Calculations on Mg on Si's site next to a vacancy of N in β-Si3N4 [P63/m] (charge +1, on the N site with 3 Si at 1.73 Å, atom: N with 2 Si at 1.65 to 1.66 Å and 1 Mg at 1.90 Å, 1.9 Å from the defect) with PBEsol ΔSCF on r2SCAN geometries (remark: such values missed their lab check) yield a N 1s core-level shift relative to the same site in the perfect crystal of -1.17 eV and a N 1s core-level shift with respect to the site-averaged pristine bulk value of -1.07 eV.